DFT results

Compound & Symmetry & Case & Method & Result \\
\hline
NaCl-type MgSe & - & - & AMSET without the carriers' screening of phonons (r²SCAN's bands fitted to HSE06's, with spin-orbit coupling) & μ$_{p}$ at 600 K from AMSET 5 cm²/Vs; peak thermoelectric power factor (PF) for holes calculated with AMSET at 600 K 9.0 μW/(cm K²); AMSET-predicted Seebeck coefficient α at n$_{h}$ = 10¹⁹ cm⁻³ and T = 600 K 448 uV/K; figure of merit zT at 600 K and optimal hole doping, using an assumed value of κ$_{l}$ 0.35; hole mobility μ$_{h}$ at 600 K along the second-highest-mobility axis (AMSET) 5 cm²/Vs; 1/τ$_{POP}$ (holes, pure crystal, 600 K) 326.6 per ps \\
antiperovskite Ca3BiN & Pm-3m & - & AMSET without the carriers' screening of phonons (r²SCAN's bands fitted to HSE06's, with spin-orbit coupling) & μ$_{p}$ at 600 K from AMSET 102 cm²/Vs; peak thermoelectric power factor (PF) for holes calculated with AMSET at 600 K 6.6 μW/(cm K²); AMSET-predicted Seebeck coefficient α at n$_{h}$ = 10¹⁹ cm⁻³ and T = 600 K 209 uV/K; figure of merit zT at 600 K and optimal hole doping, using an assumed value of κ$_{l}$ 0.31; hole mobility μ$_{h}$ at 600 K along the second-highest-mobility axis (AMSET) 102 cm²/Vs; 1/τ$_{POP}$ (holes, pure crystal, 600 K) 91.9 per ps \\
Sr$_{3}$RhC$_{3}$N$_{3}$ & P6$_{3}$/m, no. 176 & - & AMSET without the carriers' screening of phonons (r²SCAN's bands fitted to HSE06's, with spin-orbit coupling) & μ$_{p}$ at 600 K from AMSET 0.0 cm²/Vs; peak thermoelectric power factor (PF) for holes calculated with AMSET at 600 K 2.4 μW/(cm K²); AMSET-predicted Seebeck coefficient α at n$_{h}$ = 10¹⁹ cm⁻³ and T = 600 K 608 uV/K; figure of merit zT at 600 K and optimal hole doping, using an assumed value of κ$_{l}$ 0.14; hole mobility μ$_{h}$ at 600 K along the second-highest-mobility axis (AMSET) 0.0 cm²/Vs; 1/τ$_{POP}$ (holes, pure crystal, 600 K) 885.2 per ps \\
BiBa$_{3}$N & P6$_{3}$/mmc, no. 194 & - & AMSET without the carriers' screening of phonons (r²SCAN's bands fitted to HSE06's, with spin-orbit coupling) & μ$_{p}$ at 600 K from AMSET 32 cm²/Vs; peak thermoelectric power factor (PF) for holes calculated with AMSET at 600 K 5.1 μW/(cm K²); AMSET-predicted Seebeck coefficient α at n$_{h}$ = 10¹⁹ cm⁻³ and T = 600 K 271 uV/K; figure of merit zT at 600 K and optimal hole doping, using an assumed value of κ$_{l}$ 0.25; hole mobility μ$_{h}$ at 600 K along the second-highest-mobility axis (AMSET) 37 cm²/Vs; 1/τ$_{POP}$ (holes, pure crystal, 600 K) 168.4 per ps \\
InMgCuTe$_{3}$ & C222$_{1}$, no. 20 & temperature: 600, bands: hse06, carriers: holes, doping: 19 & AMSET without the carriers' screening of phonons (r²SCAN's bands fitted to HSE06's, with spin-orbit coupling) & μ$_{p}$ at 600 K from AMSET 38 cm²/Vs; hole mobility μ$_{h}$ at 600 K along the second-highest-mobility axis (AMSET) 40 cm²/Vs; relative contribution of polar optical phonons to hole scattering in the pure crystal at 600 K 97 %; 1/τ$_{POP}$ (holes, pure crystal, 600 K) 70.2 per ps; hole mobility at p = 10¹⁹ cm⁻³ and 600 K (AMSET) 30 cm²/Vs; AMSET-predicted p-type electrical conductivity at a carrier density of 10¹⁹ cm⁻³ and T = 600 K 49 S/cm \\
alpha-TaBiO$_{4}$ & - & - & AMSET without the carriers' screening of phonons (r²SCAN's bands fitted to HSE06's, with spin-orbit coupling) & μ$_{p}$ at 600 K from AMSET 1 cm²/Vs; peak thermoelectric power factor (PF) for holes calculated with AMSET at 600 K 3.9 μW/(cm K²); AMSET-predicted Seebeck coefficient α at n$_{h}$ = 10¹⁹ cm⁻³ and T = 600 K 534 uV/K; figure of merit zT at 600 K and optimal hole doping, using an assumed value of κ$_{l}$ 0.20; hole mobility μ$_{h}$ at 600 K along the second-highest-mobility axis (AMSET) 1 cm²/Vs; 1/τ$_{POP}$ (holes, pure crystal, 600 K) 578.0 per ps \\
ternary skutterudite Rh$_{2}$Ge$_{3}$Se$_{3}$ & R$\bar{3}$, no. 148 & temperature: 600, carriers: holes, doping: 19 & AMSET, without screening, in r²SCAN with spin-orbit coupling & μ$_{p}$ at 600 K from AMSET 175 cm²/Vs; AMSET-predicted Seebeck coefficient α at n$_{h}$ = 10¹⁹ cm⁻³ and T = 600 K 208 uV/K; peak thermoelectric power factor (PF) for holes calculated with AMSET at 600 K 10.5 μW/(cm K²) \\
CaI2 & P-3m1 & - & AMSET without the carriers' screening of phonons (r²SCAN's bands fitted to HSE06's, with spin-orbit coupling) & μ$_{p}$ at 600 K from AMSET 6 cm²/Vs; peak thermoelectric power factor (PF) for holes calculated with AMSET at 600 K 3.1 μW/(cm K²); AMSET-predicted Seebeck coefficient α at n$_{h}$ = 10¹⁹ cm⁻³ and T = 600 K 354 uV/K; figure of merit zT at 600 K and optimal hole doping, using an assumed value of κ$_{l}$ 0.13; hole mobility μ$_{h}$ at 600 K along the second-highest-mobility axis (AMSET) 4 cm²/Vs; 1/τ$_{POP}$ (holes, pure crystal, 600 K) 365.9 per ps \\
CdI2-type SiS$_{2}$ & P$\bar{3}$m1, no. 164 & - & AMSET without the carriers' screening of phonons (r²SCAN's bands fitted to HSE06's, with spin-orbit coupling) & μ$_{p}$ at 600 K from AMSET 17 cm²/Vs; AMSET-predicted Seebeck coefficient α at n$_{h}$ = 10¹⁹ cm⁻³ and T = 600 K 551 uV/K; hole mobility μ$_{h}$ at 600 K along the second-highest-mobility axis (AMSET) 21 cm²/Vs; 1/τ$_{POP}$ (holes, pure crystal, 600 K) 116.8 per ps; relative contribution of polar optical phonons to hole scattering in the pure crystal at 600 K 80 %; AMSET-predicted p-type electrical conductivity at a carrier density of 10¹⁹ cm⁻³ and T = 600 K 19 S/cm \\
Sc2GeTe4 & R-3m & temperature: 600, bands: hse06, carriers: holes, doping: 19 & AMSET without the carriers' screening of phonons (r²SCAN's bands fitted to HSE06's, with spin-orbit coupling) & μ$_{p}$ at 600 K from AMSET 20 cm²/Vs; hole mobility μ$_{h}$ at 600 K along the second-highest-mobility axis (AMSET) 21 cm²/Vs; relative contribution of polar optical phonons to hole scattering in the pure crystal at 600 K 98 %; 1/τ$_{POP}$ (holes, pure crystal, 600 K) 171.1 per ps; hole mobility at p = 10¹⁹ cm⁻³ and 600 K (AMSET) 19 cm²/Vs; AMSET-predicted p-type electrical conductivity at a carrier density of 10¹⁹ cm⁻³ and T = 600 K 31 S/cm \\
BaSiP$_{2}$ & C2/c, no. 15 & temperature: 600, bands: hse06, carriers: holes, doping: 19 & AMSET (r²SCAN's bands fitted to HSE06's, with spin-orbit coupling) & μ$_{p}$ at 600 K from AMSET 1 cm²/Vs; hole mobility μ$_{h}$ at 600 K along the second-highest-mobility axis (AMSET) 2 cm²/Vs; relative contribution of polar optical phonons to hole scattering in the pure crystal at 600 K 98 %; 1/τ$_{POP}$ (holes, pure crystal, 600 K) 521.1 per ps; hole mobility at p = 10¹⁹ cm⁻³ and 600 K (AMSET) 2 cm²/Vs; AMSET-predicted p-type electrical conductivity at a carrier density of 10¹⁹ cm⁻³ and T = 600 K 3 S/cm \\
CdHgS$_{2}$ & Pna2$_{1}$, no. 33 & - & AMSET without the carriers' screening of phonons (r²SCAN's bands fitted to HSE06's, with spin-orbit coupling) & μ$_{p}$ at 600 K from AMSET 5 cm²/Vs; peak thermoelectric power factor (PF) for holes calculated with AMSET at 600 K 9.8 μW/(cm K²); AMSET-predicted Seebeck coefficient α at n$_{h}$ = 10¹⁹ cm⁻³ and T = 600 K 475 uV/K; figure of merit zT at 600 K and optimal hole doping, using an assumed value of κ$_{l}$ 0.42; hole mobility μ$_{h}$ at 600 K along the second-highest-mobility axis (AMSET) 5 cm²/Vs; 1/τ$_{POP}$ (holes, pure crystal, 600 K) 293.5 per ps \\
stannite GaZn$_{2}$CuSe$_{4}$ & I$\bar{4}$2m, no. 121 & - & AMSET without the carriers' screening of phonons (r²SCAN's bands fitted to HSE06's, with spin-orbit coupling) & μ$_{p}$ at 600 K from AMSET 19 cm²/Vs; peak thermoelectric power factor (PF) for holes calculated with AMSET at 600 K 16.4 μW/(cm K²); AMSET-predicted Seebeck coefficient α at n$_{h}$ = 10¹⁹ cm⁻³ and T = 600 K 418 uV/K; figure of merit zT at 600 K and optimal hole doping, using an assumed value of κ$_{l}$ 0.57; hole mobility μ$_{h}$ at 600 K along the second-highest-mobility axis (AMSET) 18 cm²/Vs; 1/τ$_{POP}$ (holes, pure crystal, 600 K) 111.5 per ps \\
orthorhombic MgSiN2 & Pna21 & - & AMSET without the carriers' screening of phonons (r²SCAN's bands fitted to HSE06's, with spin-orbit coupling) & μ$_{p}$ at 600 K from AMSET 6 cm²/Vs; peak thermoelectric power factor (PF) for holes calculated with AMSET at 600 K 6.3 μW/(cm K²); AMSET-predicted Seebeck coefficient α at n$_{h}$ = 10¹⁹ cm⁻³ and T = 600 K 484 uV/K; figure of merit zT at 600 K and optimal hole doping, using an assumed value of κ$_{l}$ 0.33; hole mobility μ$_{h}$ at 600 K along the second-highest-mobility axis (AMSET) 4 cm²/Vs; 1/τ$_{POP}$ (holes, pure crystal, 600 K) 146.1 per ps \\
SnGaAgSe$_{4}$ & I$\bar{4}$, no. 82 & - & AMSET without the carriers' screening of phonons (r²SCAN's bands fitted to HSE06's, with spin-orbit coupling) & μ$_{p}$ at 600 K from AMSET 8 cm²/Vs; peak thermoelectric power factor (PF) for holes calculated with AMSET at 600 K 8.5 μW/(cm K²); AMSET-predicted Seebeck coefficient α at n$_{h}$ = 10¹⁹ cm⁻³ and T = 600 K 446 uV/K; figure of merit zT at 600 K and optimal hole doping, using an assumed value of κ$_{l}$ 0.39; hole mobility μ$_{h}$ at 600 K along the second-highest-mobility axis (AMSET) 8 cm²/Vs; 1/τ$_{POP}$ (holes, pure crystal, 600 K) 173.0 per ps \\
Y$_{2}$TeSe$_{2}$ & Immm, no. 71 & temperature: 600, carriers: holes, doping: 19 & AMSET, without screening, in r²SCAN with spin-orbit coupling & μ$_{p}$ at 600 K from AMSET 9 cm²/Vs; AMSET-predicted Seebeck coefficient α at n$_{h}$ = 10¹⁹ cm⁻³ and T = 600 K 386 uV/K; peak thermoelectric power factor (PF) for holes calculated with AMSET at 600 K 5.3 μW/(cm K²) \\
Zn$_{2}$TeS & Cm, no. 8 & - & AMSET without the carriers' screening of phonons (r²SCAN's bands fitted to HSE06's, with spin-orbit coupling) & μ$_{p}$ at 600 K from AMSET 21 cm²/Vs; peak thermoelectric power factor (PF) for holes calculated with AMSET at 600 K 11.1 μW/(cm K²); AMSET-predicted Seebeck coefficient α at n$_{h}$ = 10¹⁹ cm⁻³ and T = 600 K 390 uV/K; figure of merit zT at 600 K and optimal hole doping, using an assumed value of κ$_{l}$ 0.48; hole mobility μ$_{h}$ at 600 K along the second-highest-mobility axis (AMSET) 7 cm²/Vs; 1/τ$_{POP}$ (holes, pure crystal, 600 K) 153.1 per ps \\
SiSe & Cmc2$_{1}$, no. 36 & temperature: 600, bands: hse06, carriers: holes, doping: 19 & AMSET (r²SCAN's bands fitted to HSE06's, with spin-orbit coupling) & μ$_{p}$ at 600 K from AMSET 18 cm²/Vs; hole mobility μ$_{h}$ at 600 K along the second-highest-mobility axis (AMSET) 8 cm²/Vs; relative contribution of polar optical phonons to hole scattering in the pure crystal at 600 K 94 %; 1/τ$_{POP}$ (holes, pure crystal, 600 K) 140.4 per ps; hole mobility at p = 10¹⁹ cm⁻³ and 600 K (AMSET) 28 cm²/Vs; AMSET-predicted p-type electrical conductivity at a carrier density of 10¹⁹ cm⁻³ and T = 600 K 45 S/cm \\
Ga$_{5}$CuTe$_{8}$ & P$\bar{4}$2m, no. 111 & - & AMSET without the carriers' screening of phonons (r²SCAN's bands fitted to HSE06's, with spin-orbit coupling) & μ$_{p}$ at 600 K from AMSET 46 cm²/Vs; peak thermoelectric power factor (PF) for holes calculated with AMSET at 600 K 27.6 μW/(cm K²); AMSET-predicted Seebeck coefficient α at n$_{h}$ = 10¹⁹ cm⁻³ and T = 600 K 337 uV/K; figure of merit zT at 600 K and optimal hole doping, using an assumed value of κ$_{l}$ 0.50; hole mobility μ$_{h}$ at 600 K along the second-highest-mobility axis (AMSET) 54 cm²/Vs; 1/τ$_{POP}$ (holes, pure crystal, 600 K) 62.1 per ps \\
In$_{2}$Bi$_{4}$S$_{9}$ & P$\bar{3}$c1, no. 165 & - & AMSET without the carriers' screening of phonons (r²SCAN's bands fitted to HSE06's, with spin-orbit coupling) & μ$_{p}$ at 600 K from AMSET 12 cm²/Vs; peak thermoelectric power factor (PF) for holes calculated with AMSET at 600 K 3.1 μW/(cm K²); AMSET-predicted Seebeck coefficient α at n$_{h}$ = 10¹⁹ cm⁻³ and T = 600 K 313 uV/K; figure of merit zT at 600 K and optimal hole doping, using an assumed value of κ$_{l}$ 0.17; hole mobility μ$_{h}$ at 600 K along the second-highest-mobility axis (AMSET) 10 cm²/Vs; 1/τ$_{POP}$ (holes, pure crystal, 600 K) 210.7 per ps \\
monoclinic Cu$_{2}$SiS$_{3}$ & - & - & AMSET without the carriers' screening of phonons (r²SCAN's bands fitted to HSE06's, with spin-orbit coupling) & μ$_{p}$ at 600 K from AMSET 16 cm²/Vs; peak thermoelectric power factor (PF) for holes calculated with AMSET at 600 K 20.7 μW/(cm K²); AMSET-predicted Seebeck coefficient α at n$_{h}$ = 10¹⁹ cm⁻³ and T = 600 K 507 uV/K; figure of merit zT at 600 K and optimal hole doping, using an assumed value of κ$_{l}$ 0.79; hole mobility μ$_{h}$ at 600 K along the second-highest-mobility axis (AMSET) 9 cm²/Vs; 1/τ$_{POP}$ (holes, pure crystal, 600 K) 78.3 per ps \\
GaBe$_{2}$CuTe$_{4}$ & I$\bar{4}$, no. 82 & temperature: 600, bands: hse06, carriers: holes, doping: 19 & AMSET without the carriers' screening of phonons (r²SCAN's bands fitted to HSE06's, with spin-orbit coupling) & μ$_{p}$ at 600 K from AMSET 95 cm²/Vs; hole mobility μ$_{h}$ at 600 K along the second-highest-mobility axis (AMSET) 93 cm²/Vs; relative contribution of polar optical phonons to hole scattering in the pure crystal at 600 K 93 %; 1/τ$_{POP}$ (holes, pure crystal, 600 K) 38.6 per ps; hole mobility at p = 10¹⁹ cm⁻³ and 600 K (AMSET) 67 cm²/Vs; AMSET-predicted p-type electrical conductivity at a carrier density of 10¹⁹ cm⁻³ and T = 600 K 107 S/cm \\
AlInCu$_{2}$S$_{4}$ & I$\bar{4}$, no. 82 & - & AMSET without the carriers' screening of phonons (r²SCAN's bands fitted to HSE06's, with spin-orbit coupling) & μ$_{p}$ at 600 K from AMSET 8 cm²/Vs; peak thermoelectric power factor (PF) for holes calculated with AMSET at 600 K 20.4 μW/(cm K²); AMSET-predicted Seebeck coefficient α at n$_{h}$ = 10¹⁹ cm⁻³ and T = 600 K 540 uV/K; figure of merit zT at 600 K and optimal hole doping, using an assumed value of κ$_{l}$ 0.82; hole mobility μ$_{h}$ at 600 K along the second-highest-mobility axis (AMSET) 8 cm²/Vs; 1/τ$_{POP}$ (holes, pure crystal, 600 K) 152.1 per ps \\
SnCaBa & Pnma, no. 62 & - & AMSET without the carriers' screening of phonons (r²SCAN's bands fitted to HSE06's, with spin-orbit coupling) & μ$_{p}$ at 600 K from AMSET 8 cm²/Vs; peak thermoelectric power factor (PF) for holes calculated with AMSET at 600 K 6.3 μW/(cm K²); AMSET-predicted Seebeck coefficient α at n$_{h}$ = 10¹⁹ cm⁻³ and T = 600 K 423 uV/K; figure of merit zT at 600 K and optimal hole doping, using an assumed value of κ$_{l}$ 0.33; hole mobility μ$_{h}$ at 600 K along the second-highest-mobility axis (AMSET) 11 cm²/Vs; 1/τ$_{POP}$ (holes, pure crystal, 600 K) 205.5 per ps \\